Computed values

According to PBEsol, trigonal KSrCu [P-3m1] has a volume of 41.5 Å³ per atom.
At the r2SCAN level, KNaLiPd3 [R3m] shows a net magnetic moment of 0.00 μB per atom.
According to r2SCAN, AgPbF3 [R3c] has a static dielectric constant of 14.9.
At the isotropic Eliashberg theory in PBEsol level, tetragonal Zr2AuIn [I4/mmm] shows a superconducting temperature by isotropic Eliashberg theory of 1.6 K.
At the r²SCAN, of the electrons alone, at long wavelengths level, trigonal NaLi3(SO4)2 [P-3] shows a refractive index of 1.547 and a birefringence of 0.001.
According to GW (G₀W₀@r²SCAN), triclinic NaI3Br3 [P1] (start: r²SCAN) has a calculated band gap of 2.60 eV.
According to a learned potential, harmonic, on a structure that the potential relaxed and DFT didn't, CsLaMgTe3 [Cmcm] (element: Cs) has a lowest optical phonon at Γ (negative if imaginary) by a learned potential of 21 cm⁻¹, a highest phonon at Γ without the LO shift by a learned potential of 286 cm⁻¹, a lowest phonon among the waves that double the cell (negative if imaginary) by a learned potential of 7 cm⁻¹, a most imaginary phonon (negative, or 0 if there is none) by a learned potential of 0 cm⁻¹, a top of the phonon spectrum by a learned potential of 288 cm⁻¹ and a mean phonon frequency by a learned potential of 108 cm⁻¹.
At the r²SCAN+rVV10 level, trigonal CsTa(PO4)2 [P-3] shows a density of 4.33 g/cm³, an energy above competing phases of -23 meV/atom and a cohesive energy of 5.97 eV/atom.
At the r²SCAN, of the electrons alone, at long wavelengths level, monoclinic LaBiSb2O8 [C2] shows a refractive index of 2.123 and a birefringence of 0.068.
At the r²SCAN+rVV10 level, CsSnBr3 [R-3c] shows a formation energy of -1.35 eV per atom.
According to perturbation theory (r²SCAN), gallium monoarsenide (GaAs) (temperature: 300, bands: hse06, carriers: electrons, doping: 19) has an electronic permittivity, as AMSET was given it of 11.6.
According to phonons at Γ and the response to a field (r²SCAN+rVV10), rhombohedral Ge2TeSe [R3m] (temperature: 600, bands: hse06, carriers: holes, doping: 19) has a static permittivity, as AMSET was given it of 28.2 and a polar phonon's effective energy of 22 meV.
At the r²SCAN, of the electrons alone, at long wavelengths level, trigonal cadmium hexacyanoruthenate(II) (Cd2Ru(CN)6) [P-31m] shows a birefringence of 0.135 and a refractive index of 1.916.
At the r²SCAN+rVV10 level, orthorhombic TaNiTe5 [Cmcm] shows a density of 7.80 g/cm³, an energy above competing phases of -21 meV/atom, a cohesive energy of 4.01 eV/atom and a states at Fermi level of 0.27 per eV per atom.
At the HSE06 level, rhombohedral BiAsSe3 [R3m] shows a calculated band gap of 0.77 eV.
At the r2SCAN level, tetragonal K2Zn(N3)4 [P-4] shows a volume of 21.8 Å³ per atom.